DFT results

When a neutral Si self-interstitial in HfCoSi [P4/nmm] (cell size N_atoms = 24) is calculated with r²SCAN, the density of states within about 0.4 eV of the Fermi level is 0.505 states/eV per atom.
We ran HSE on a neutral Ir vacancy in W2IrCo [P4/mmm] (32-atom cell) and found that its density of states within about 0.4 eV of the Fermi level is 0.486 states/eV per atom.
When YSc6Se7S [P-4m2] (middle pair) is calculated with r²SCAN, the density of states within about 0.4 eV of the Fermi level is 0.494 states/eV per atom.
We ran r²SCAN on TiNbSi [Ima2] and found that its density of states within about 0.4 eV of the Fermi level is 0.603 states/eV per atom and its energy of mixing from Ti2Si and Nb2Si in the I4/mcm structure is -24.89 meV/atom.
When CuMn2S4 [I4_1/amd] is calculated with HSE, the density of states within about 0.4 eV of the Fermi level is 0.300 states/eV per atom, the spin polarisation near the Fermi level is 99.54 % and the largest spin moment on one atom is 3.944 μB.
When TaMo3Ge7Si [Pm] is calculated with GGA-PBEsol, the density of states within about 0.4 eV of the Fermi level is 0.238 states/eV per atom.
When Ti replacing Fe in FeVO4 [Pnc2] (site fraction 1/4) is calculated with GGA-PBEsol (remark: not the ground state), the density of states within about 0.4 eV of the Fermi level is 0.400 states/eV per atom, the spin polarisation near the Fermi level is -82.03 %, the net spin moment of the cell is 14 μB and the largest spin moment on one atom is 3.605 μB.
We ran HSE on Ti2Ni2Zn3 [R-3m] and found that its density of states within about 0.4 eV of the Fermi level is 0.353 states/eV per atom.
When Ba3LaTa2O9 [P-3m1] is calculated with r²SCAN, the density of states within about 0.4 eV of the Fermi level is 0.215 states/eV per atom.
When a neutral Zn vacancy in Y2CoZn [P4/mmm] (cell size N_atoms = 32) is calculated with SOGGA, the density of states within about 0.4 eV of the Fermi level is 0.812 states/eV per atom, the spin polarisation near the Fermi level is -8.62 %, the net spin moment of the cell is 4.599 μB and the largest spin moment on one atom is 0.974 μB.
We ran r²SCAN on Al replacing Zn in BaPtZn [P6_3/mmc] (25% Al doping) and found that its density of states within about 0.4 eV of the Fermi level is 0.505 states/eV per atom.
When a neutral Mg self-interstitial in CaMg6Y2 [P-31m] (cell size N_atoms = 54) is calculated with HISS, the density of states within about 0.4 eV of the Fermi level is 0.627 states/eV per atom.